DFT results

Calculations on Sc6FeTe2 [P-62m, hexagonal] (double counting: fixed, kelvin: 600) with PBEsol+DMFT at 600 K with a fixed double counting yield a magnetic-ion PDOS normalized to the total DOS at the poorer DMFT gap edge (0 when the gap is absent or determined by a wide band) of 0.00 %.
Calculations on VSCl [Cc, monoclinic] with HSE06 yield a calculated direct band gap of 1.69 eV.
With r2SCAN, we obtain for InZr3N5 [P-1, triclinic] a formation energy per atom of -1.37 eV per atom.
Calculations on MnAu6Zn [C2/m, monoclinic] with r2SCAN yield a V/N of 16.9 A^3/atom.
With HSE06, we obtain for La3MnPO3Te [P4/nmm, tetragonal] a calculated band gap Eg of 1.93 eV.
Calculations on cubic BaOsO3 with PBEsol yield a magnetic moment of 0.15 μ_B/atom.
Calculations on B2O3 [Fdd2] with r2SCAN+rVV10 yield a formation energy per atom of -2.53 eV per atom. Experiment gives B2O3 (phase not stated) a formation enthalpy of -1273 kJ/mol (298 K).
Calculations on a (010)-oriented surface of Ag4TeO5 [P-1, triclinic] with r2SCAN yield a work function φ of 5.41 eV.